First-principles data

sinoite (Si₂N₂O), boron substitutional on silicon paired with a vacant nitrogen site (B_Si–Va_N), charge -1, spin 1/2, about C1 symmetry by PBEsol on HSE06 geometries (remark: this charge is never the stable one) => spin population summed over all B atoms 0.27 electrons, spin population summed over all N atoms 0.17 electrons, spin population summed over all O atoms 0.09 electrons, spin population summed over all Si atoms 0.46 electrons
Cl_O in amorphous In-Ga oxide (In:Ga = 1:5), at an O site originally bonded to Ga at 1.91 Å, Ga at 2.06 Å, Ga at 2.07 Å, In at 2.33 Å by r²SCAN (remark: a learned potential made the glass; not checked against measurements; one site in one model; includes a lasting rearrangement of the glass; in a larger cell the conduction band may take its electrons) => (+/-) charge transition level below the CBM -0.99 eV
bare (110) face of tungsten, reaction Hf(NMe2)4 → C8H23HfN4* + H* (by C-H scission; Hf(NMe2)4 = tetrakis(dimethylamido)hafnium) at a full inhibitor layer of aniline (bound by aniline → C6H6N* + ½ H2; 2.0 per nm²), 1.48 nm² cell by r2SCAN+rVV10 => reacting C-H distance at the transition state 1.52 Å, reacting H-W distance at the transition state 1.83 Å, reacting C-W distance at the transition state 2.58 Å
a-Al₂O₃ (7.2 OH/nm²), reaction O-[C6H15Si]* + MoCl5 → O-MoCl4* + [C6H15Si]Cl at a full inhibitor layer of butyl(dimethylamino)dimethylsilane (bound by SiMe2(nBu)(NMe2) + H* → SiC6H15* + C2H7N; 2.7 per nm²), less one molecule per cell,, 1.11 nm² cell, gas at 10 Pa by transition-state theory on optB88-vdW//r2SCAN+rVV10 (remark: not checked against measurements; from a constrained structure, not a true saddle; one patch of a glass that a learned potential made; the reference layer relaxed to a lower form; the slab has a lower form; the true top may be higher; with estimated vibrations) => log10 of the net rate per site in s⁻¹ at 250 °C, ignoring competing reactions -8.7, log10 of the net rate per site in s⁻¹ at 400 °C, ignoring competing reactions -7.1, log10 of the net rate per site in s⁻¹ at 550 °C, ignoring competing reactions -6.1
free pair of neutral argon and indium atoms, lowest electronic state found, relative to the separate atoms by scalar-relativistic r2SCAN (remark: not checked against measurements) => interatomic potential at 3.25 Å 0.010 eV
the first transition state in the aqueous cleavage of the Si-N bond of Si(NH2)2F-NHSiH3 (a cluster model of silicon nitride) by HF, 2 further explicit waters, etchant at 1 mol/L, associative path; at this point: Si-F forms by ωB97M-V/SMD//B3LYP-D4 => Si(central)–N(leaving) Wiberg index 0.83, IAO atomic charge at the Si centre 1.90 e, q_IAO(leaving N) -1.20 e, Wiberg index of the developing Si···F bond 0.06
clean Si(001)-2×1, calculated in a cell of four dimers, reaction SiH3CH3(g) → SiH2CH3* + H* (dissociative adsorption) at the two atoms of one dimer (bare Si and bare Si), 1.18 nm² cell by transition-state theory on rev-vdW-DF2//r2SCAN+rVV10 (remark: r2SCAN+rVV10 missed its lab check on barriers) => log k (base 10, s⁻¹) referenced to the adsorbed state, T = 800 °C 10.5, log k (base 10, s⁻¹) referenced to the adsorbed state, T = 1000 °C 10.8
one H2O molecule on free-standing pristine monolayer 1H-MoS2, in its physisorption well by r2SCAN+rVV10 => out-of-plane distance of the mass center from the middle plane of the sheet 4.56 Å, angle between the line from the molecule's O to the mean of its H and the normal that points away from the sheet 148 degrees, net molecular charge (Bader) -0.01 e, minimum distance between H of the molecule and S of the sheet 2.67 Å, longest O-H bond length in the molecule 0.966 Å, maximal single-atom displacement in the host sheet 0.00 Å
SrPt₂As₂ [P2₁/c], r2SCAN structure, axes b < c < a by LAK => ρλ product (constant mean free path, from the direction-averaged conductivity) 21.4 ×10⁻¹⁶ Ω m²
Br in place of one Mo atom 4.6 Å below the Mo(100) surface by BEEF-vdW on rescaled rev-vdW-DF2 geometries (remark: the same calculation in rev-vdW-DF2 missed its lab check on pure metals) => formation energy of substitutional Br on the Mo site relative to HBr(g) − 1/2 H₂(g) and Mo(s) 4.27 eV
free pair of neutral strontium and bismuth atoms, lowest electronic state found, head-on collision, by centre-of-mass energy by scalar-relativistic MP2 (remark: not checked against measurements; lacks spin-orbit coupling, which matters here) => closest-approach distance at 3 eV 2.240 Å, closest-approach distance at 10 eV 1.929 Å, closest-approach distance at 30 eV 1.617 Å, closest-approach distance at 100 eV 1.281 Å
the reaction Si(CH3)(OC(CH3)(CHC(CH3)(O)))* → acac* + SiCH3* on Cu(111), acac: acetylacetonate by harmonic transition-state theory on RPBE//rev-vdW-DF2 => decadic logarithm of the forward rate coefficient in s⁻¹ at 200 °C 4.0, decadic logarithm of the forward rate coefficient in s⁻¹ at 300 °C 5.5, decadic logarithm of the forward rate coefficient in s⁻¹ at 400 °C 6.5, log10 of the reverse rate constant in s⁻¹ at 300 °C, per site at unit coverages 8.4
polar orthorhombic (Pca21) Hf0.5Zr0.5O2 with Te on 6.25% of the cation sites, stress-free, one quasi-random Hf15Zr15Te2O64 cell, single domain, axis 1 the long one and 3 along the polarization as counted from fluorite by PBEsol (remark: not checked against measurements) => piezoelectric modulus d33 -1.4 pm/V, piezoelectric modulus d31 -3.1 pm/V, piezoelectric modulus d32 -2.0 pm/V, piezoelectric modulus d15 -3.3 pm/V, piezoelectric modulus d24 7.8 pm/V, d33,f piezo coefficient of a clamped thin film (c-axis direction) -3.09 pm/V
F-43m GaAs containing 6.9×10²⁰ cm⁻³ of Se_As defects (3.12% of As sites), periodic array of neutral dopants, at the undoped r2SCAN lattice, no spin-orbit coupling by r²SCAN (remark: not checked against measurements) => VBM energy of the doped crystal relative to the pristine VBM, after alignment at the host cores -0.073 eV, remaining spectral weight at the top of the valence band 99 %, Se character at the top of the valence band 1.7 %, energy shift of the bottom of the conduction band on doping, with the cores of the host atoms lined up -0.104 eV, unfolded spectral weight of the conduction band minimum 93 %, Se character at the bottom of the conduction band 2.4 %
B at the Mo(110)/Ru(0001) coincidence interface, most stable interstitial site, one solute atom per 1.05 nm², matched at 15:16 surface cells, rotated by 24.7°, Ru strained by 3% and 0.9% by r²SCAN (remark: not checked against measurements; an idealized interface, with no sites tried inside the Ru) => segregation energy from interstitial solution in bulk molybdenum (negative when the solute is bound) -1.99 eV
freestanding HfO₂ membrane with (100) faces and 6 cation layers, derived from the antipolar orthorhombic Pbca polymorph, indexed on a 10.0 × 5.2 × 5.0 Å cell, with 1 NH3 taken up on each face per 26 Å² cell by r2SCAN+rVV10 (remark: the same calculation in HSE06 missed its lab check; sensitive to the arrangement of H; the k-mesh can miss a band edge) => depth of the bulk valence band maximum below the average of the two surface vacuum levels 5.83 eV
gas-phase reaction Si(NMe2)3(OiPr) → SiH(NMe2)3 + Me2CO by PBE0-D3(BJ) => imaginary frequency of the transition state (absolute value) 445 cm^-1, C···H separation in the TS structure for the bond undergoing scission 1.438 Å, Si···O separation in the TS structure for the bond undergoing scission 2.215 Å, forming Si-H bond length in the transition state 1.612 Å
unsupported 6-cation-layer ZrO₂ (100) slab cleaved from the monoclinic P21/c phase, with 2 × (O replaced by 2 F) on each face per 28 Å² cell by r2SCAN+rVV10 (remark: not checked against measurements) => average bond length of 2-fold coordinated surface F 2.15 Å, average Bader charge of surface F_2c -0.75 e, average bond length of 4-fold coordinated surface O 2.21 Å, average Bader charge of surface O_4c -1.35 e
α-cristobalite SiO₂(101) with 4.9 Q³ silanols/nm², C atom (in a molecule with no bond to the surface; bonded to H and 2 C; one of 5 alike) of intact adsorbed benzaldehyde, coverage 0.61 per nm² by r2SCAN ΔSCF on r2SCAN+rVV10 geometries (remark: its lab check passed, but had no case like this) => C 1s XPS binding energy referred to the vacuum level of the surface before adsorption and calibrated to a single measured peak 290.56 eV
the gas-phase dissociation BH⁺ → B + H⁺ by ωB97M-V//ωB97X-D3(BJ) (remark: not checked against measurements) => E_diss at 0 K 7.25 eV
one Cr atom on free-standing pristine monolayer 1H-MoTe2, at its deepest site by r2SCAN+rVV10 => distance from the sheet's mid-plane 0.00 Å, Bader charge of Cr 0.62 e, Hirshfeld-partitioned spin magnetization on Cr 1.95 μB, total spin magnetic moment 2 μB, minimum Cr–Mo distance 2.43 Å, minimum Cr–Te distance 2.69 Å
the aqueous cleavage of the Si-O bond of SiF-O at a corner of the cage Si4O6, whose other corners bear H (a cluster model of SiO2) by HF, 3 further explicit waters, etchant at 1 mol/L, associative path by ωB97M-V/SMD//B3LYP-D4 (remark: this method missed its lab check) => Gibbs energy of activation at 25 °C taken as the largest increase from the reactants or any preceding minimum 37.7 kJ/mol, log10 of the per-bond transition state theory rate in s⁻¹ at 25 °C in 1 M etchant 6.2, log_10 of the second-order transition-state theory rate constant per bond in M⁻¹ s⁻¹ (25 °C, dilute limit) 6.2
adsorbate-free Ir (111) facet, I atom (bonded to 3 Ir of the surface; one of 2 alike) of reacted SiH2I2 (split into SiH (on Ir), H (on Ir) and 2 × I (on Ir)), coverage 0.98 per nm² by r2SCAN on r2SCAN+rVV10 geometries (remark: other products may be lower) => Bader charge on I in the ground state -0.01 e, Q_Bader of I (final state, incl. core-hole charge) 0.14 e, adsorbate's uptake of Bader electrons in response to core ionisation (overstates the charge transfer) 0.88
free pair of neutral silicon and zinc atoms, lowest electronic state found, spin-unrestricted by scalar-relativistic r2SCAN => expectation value of S² at a separation of 1.8 Å 2.01, expectation value of S² at a separation of 2 Å 2.01, expectation value of S² at a separation of 2.2 Å 2.02
β-Si₃N₄, iron at an interstitial site (Feᵢ), charge -2, spin 1, about Cs symmetry, nucleus: N with 4 Si at 1.80 to 1.89 Å, 2.78 Å from the atom with the most spin by DD-PBE0 on HSE06 geometries (remark: the sign means little, as η is near 1) => C_Q(¹⁴N) -1.33 MHz
the gas-phase reaction Sn(Me-amd)2 + H2O → Sn(OH)(Me-amd) + HMe-amd, Me-amd: N,N'-dimethylacetamidinato by transition-state theory on r2SCAN-D4//PBE0-D3(BJ) (remark: not checked against measurements; the saddle lies below the separated products; the reactants first form a complex; the barrier from the reactants' complex may be much higher) => log10 of the reaction frequency per molecule (s⁻¹) in 100 Pa of co-reactant at 200 °C 4.7, log10 of the reaction frequency per molecule (s⁻¹) in 100 Pa of co-reactant at 300 °C 4.1, log10 of the reaction frequency per molecule (s⁻¹) in 100 Pa of co-reactant at 400 °C 3.8
the gas-phase reaction [B(OiPr)3]2 → 2 B(OiPr)3 by r2SCAN-D4//PBE0-D3(BJ) (remark: not checked against measurements; the dimer is a loose pair) => dissociation enthalpy at 298 K 27.5 kJ/mol
O diffusion away from the bulk at the Si-terminated IrSi(011) surface, axes b < a < c, 1.3 O atoms/nm², from its most stable site 2.15 to 4.3 Å deep to that up to 2.15 Å deep by r2SCAN+rVV10 + harmonic transition-state theory on rescaled rev-vdW-DF2 geometries and vibrations (remark: not checked against measurements; a whole plane shifted sideways, so it may depend on the slab's size) => decadic logarithm of the 200 °C rate coefficient in s⁻¹ 7.0, decadic logarithm of the 300 °C rate coefficient in s⁻¹ 8.0, decadic logarithm of the 400 °C rate coefficient in s⁻¹ 8.7
amorphous In2O3, In atom (bonded to 6 O at 2.13 to 2.18 Å), defect-free, quenched sample 1 by r²SCAN (remark: such values missed their lab check, which had only other elements; a learned potential made the glass) => C_Q (e²qQ/h) of ¹¹⁵In -113 MHz, electric field gradient asymmetry parameter 0.65
otherwise clean Si(001) 2×1 surface with one C atom in the nearest equivalent outermost-layer site not bonded to the site, reaction SiH2* → SiH* + H* (decomposition of an adsorbed fragment; the group's H moves to a surface Si atom that is bonded to its site) bridging neighbouring atoms of two dimers in one row (Si and Si), 2.36 nm² cell by RPBE//r2SCAN+rVV10 (remark: not checked against measurements) => ΔE_r (product at best site found) -0.55 eV
low-density a-InGaZnO₄ (ρ = 4.75 g/cm³), O atom (bonded to 1 In, 1 Ga and 2 Zn; 3.11 Å from the defect) at interstitial H (charge -1; as H on metal; nearest metals Zn at 1.6 Å, In at 2.1 Å, Zn at 2.1 Å, Ga at 3.0 Å and In at 3.2 Å) by r²SCAN (remark: such values missed their lab check; a learned potential made the glass; usually not the lowest form at this charge) => ¹⁷O quadrupole coupling constant (C_Q) -2.92 MHz, electric field gradient asymmetry parameter 0.67
diamond (C), divacancy (V2) (Va_C–Va_C), charge 0, spin 1, about C2 symmetry, nucleus: C with 4 C at 1.54 to 1.57 Å, 3.86 Å from the atom with the most spin, mean of 2 alike by PBEsol on HSE06 geometries (remark: the ground state is unsure; may be spin-contaminated) => carbon-13 contact hyperfine coupling 7.33 MHz, axial component b of the carbon-13 hyperfine tensor (A∥ = a + 2b) 0.98 MHz, spin-up minus spin-down electron count in the atom's Voronoi cell 0.015 electrons